First-principles data

AgCuCdSiTe4 (I-4)
functional: HSE06
calculated widest gap in the density of states around E_F: 1.187 eV
calculated energy gap between occupied and unoccupied states: 1.187 eV

Ra2LuMoO6 (I4/mmm)
functional: r2SCAN
electronic density of states near the Fermi level (within about 0.4 eV): 0.424 states/eV per atom

SrCaSi (P31m, No. 157), Ca(Sr)⁰ defect, 27-atom cell, from the pure elements
functional: PET-OMat-S (machine-learned potential)
formation energy: 0.03 eV

Ca2Ag (I4/mcm, No. 140), V(Ag)⁰ defect, 24-atom cell, Ag-rich
functional: MACE-MPA-0 (machine-learned potential)
formation energy: 0.98 eV

Cu4GaGe (C2/m, No. 12)
functional: HSE06
electronic density of states near the Fermi level (within about 0.4 eV): 0.182 states/eV per atom

RaPo (Fm-3m, No. 225)
functional: TASK
electron band mass: 0.39 m_e

Ti4InGeC2 (P-6m2, No. 187), (11-20)-oriented surface, 4.6 Å film
functional: HISS
remark: doubtful: it includes the strain energy of another functional's geometry
surface energy: 2.45 J/m²

Sb6S2Se2Te5 (C2/m, No. 12), isolated sheet, 1 layer
functional: HSE06+D3(BJ)
calculated minimum direct energy gap: 1.137 eV

Mn5B2Ge (I4/mcm, No. 140)
functional: PBEsol
calculated VBM–CBM gap: 0.00 eV

InSbSTe2 (Pm, No. 6), isolated sheet, 1 layer
functional: HSE06+D3
remark: doubtful
CBM depth below vacuum: 4.75 eV

LaY5Bi6 (C2/m, No. 12), Ge(Bi) defect (site 2 of 2), 1 in 18
functional: HSEsol
electronic density of states near the Fermi level (within about 0.4 eV): 0.133 states/eV per atom

Hf2TiGe2 (P4/mbm, No. 127)
functional: PBEsol
electronic density of states near the Fermi level (within about 0.4 eV): 0.772 states/eV per atom

Ba2SrGe6 (Immm, No. 71), (100)-oriented surface, 9.3 Å film
functional: PET-OMat-S (machine-learned potential)
surface energy: 0.53 J/m²

NbW3Se6Te2 (P3m1), As substituting for Te (site 1 of 2), 1 in 6
functional: HSE06
remark: doubtful: it includes the strain energy of another functional's geometry
substitution energy: 0.79 eV

Ba2Y2Te3SeH2 (Fmmm, No. 69)
functional: PBEsol
electron band mass: 0.38 m_e

tetragonal tungstia (P4/ncc, No. 130), Te(W) defect, 1 in 8
functional: optPBE-vdW
substitution energy: 6.33 eV

Sc4AgCu2Zn (R-3m, No. 166), V(Zn)⁰ defect, 32-atom cell, from the pure elements
functional: MACE-MPA-0 (machine-learned potential)
formation energy: 1.45 eV

YSc2Zn (P4mm, No. 99), H(i)⁰ defect, 32-atom cell
functional: r2SCAN
largest host-atom relaxation distance: 0.038 Å

Pu2Ir (P31m), Cu substituting for Ir (site 2 of 2), 1 in 9
functional: PBEsol
electronic density of states near the Fermi level (within about 0.4 eV): 3.231 states/eV per atom
spin polarization near E_F: 79.07 %
total spin magnetic moment of the cell: 101.2 μ_B
largest atomic spin magnetic moment: 5.100 μ_B

Co2AlSi2 (P-3m1, No. 164), Mg(Co) defect, 1 in 12
functional: PBEsol+DMFT
maximum long-time d-shell magnetic moment in the paramagnetic phase: 0.071 μ_B
max. instantaneous d moment: 1.299 μ_B

ScZrRh2 (Fm-3m), Nb substituting for Zr, 1 in 8
functional: r2SCAN
electronic density of states near the Fermi level (within about 0.4 eV): 0.771 states/eV per atom

TiTaNbCo9 (Amm2, No. 38), V(Co)⁰ defect (next to 8 Co, 1 Nb, 1 Ta and 2 Ti), 24-atom cell, from the pure elements
functional: HSE06
remark: doubtful: it includes the strain energy of another functional's geometry
formation energy: 2.17 eV

RuNi2Pt3 (Amm2)
functional: r2SCAN
average distance from Pt to its 12 nearest neighbors: 2.705 Å

NaCdSbS3 (C2/c, No. 15)
functional: AM05
calculated widest gap in the density of states around E_F: 1.589 eV
calculated energy gap between occupied and unoccupied states: 1.589 eV

ordered W1.5Mo0.5C (P2/m, No. 10), H(i)⁰ defect, 36-atom cell
functional: r²SCAN+SOC
electronic density of states near the Fermi level (within about 0.4 eV): 0.481 states/eV per atom

MnCo4Al5 (P4/mmm, No. 123), (110)-oriented surface, 6.0 Å film
functional: optPBE-vdW
electronic density of states near the Fermi level (within about 0.2 eV): 0.769 states/eV per atom
spin polarization near E_F: -10.10 %
largest atomic spin magnetic moment: 2.896 μ_B

Pd3V2S8 (P-3m1, No. 164)
functional: mBEEF
electron band mass: 0.85 m_e

LuPd2Si2 (I4/mmm, No. 139), Pd(i)⁰ defect, 25-atom cell
functional: HISS
electronic density of states near the Fermi level (within about 0.4 eV): 0.335 states/eV per atom

melilite-type Ba2CuGe2O7
functional: MACE-MPA-0 (machine-learned potential)
formation energy from the elements: -2.13 eV/atom

PtCu3 (Pm-3m)
functional: LDA
electronic density of states near the Fermi level (within about 0.4 eV): 0.488 states/eV per atom

PtSnMoS6 (P312), sheet, 2 layers
functional: HSE06
CBM depth below vacuum: 5.43 eV

Au2Sn (I4/mmm, No. 139), (101)-oriented surface, 17.0 Å film
functional: PBEsol
electronic density of states near the Fermi level (within about 0.2 eV): 0.326 states/eV per atom